Within GGA-PBEsol, SnHg3S4 (P-43m) (remark: doubtful: the gap is so narrow that the bands may be inverted) is found to have a mean electron effective mass of 0.28 electron masses.
Within GGA-PBEsol, ScYCTe (#186) (cell parameters taken from YScCSe) is found to have a density of states within about 0.2 eV of the Fermi level of 0.213 states/eV per atom, a shear modulus (Hill average) of 78.73 GPa, a Young's modulus (Hill average) of 200.9 GPa, an elastic constant C11 of 218.6 GPa, an elastic constant C12 of 92.10 GPa and an elastic constant C13 of 120.4 GPa.
ZnPb3S2Se2 (#160) was studied in r2SCAN meta-GGA, where its hole mass (harmonic mean over directions) equals 0.617 m_e.
chalcopyrite InAgSe2 (#122) (+0.8% strain applied along the [001] axis) was studied in SevenNet-l3i5 (machine-learned potential), where its energy relative to the unstrained cell equals 0.128 meV/atom and its uniaxial stress, positive in tension equals 0.176 GPa.
Ir2ZrSi (#63) was studied in GGA-PBEsol, where its formation energy equals -0.97 eV per atom.
Within BEEF-vdW, Zn2Hg4Se5Te (#156) is found to have a volume of 30.3 Å³ per atom.
AlGaAu2Y (#129) (+1.6% (001) biaxial strain) was studied in OFR2, where its density of states within about 0.2 eV of the Fermi level equals 0.460 states/eV per atom.
YGeTaO6 (#149) (-3% (0001) biaxial strain) was studied in r2SCAN meta-GGA, where its calculated smallest direct gap equals 4.487 eV.